BaTb2O4 (Pnma) (at 600 K) was studied in DFT (r2SCAN), where its median speed (heat carriers along the best direction) equals 1.9 km/s and its median lifetime (heat carriers along the best direction) equals 2.9 ps.